{"compound": "Ga-doped tetragonal (P42/nmc) ZrO2 with Ga on 6.25% of cation sites and compensating vacancies on 1.56% of O sites", "system": "coherent with the (001) plane of the polar phase at -2% biaxial strain, in its own most stable orientation, one SQS supercell (Zr30Ga2O63)", "method": "DFT (r2SCAN)", "remark": "the same calculation in r2SCAN+rVV10 missed its lab check", "energy referenced to the polar Pca21 film [meV per formula unit]": -7.6}
{"compound": "Pca2₁ ZrO2 with 6.25% In on cation sites, compensated by vacancies on 1.56% of O sites", "system": "coherent with the (001) plane of the polar phase at -2% biaxial strain, in its own most stable orientation, one SQS supercell (Zr30In2O63)", "method": "DFT (r2SCAN)", "remark": "not checked against measurements", "energy referenced to the polar Pca21 film [meV per formula unit]": -23.2}
{"compound": "monoclinic (P21/c) Hf0.5Zr0.5O2 with Ga on 12.5% of the cation sites and compensating vacancies on 3.12% of the O sites", "system": "clamped to the polar phase's (001) plane at +2% biaxial strain, in its own lowest orientation, one quasi-random Hf14Zr14Ga4O62 cell", "method": "r2SCAN+rVV10", "remark": "not checked against measurements; the polar phase is strongly distorted", "energy referenced to the polar Pca21 film [meV per formula unit]": -61.6}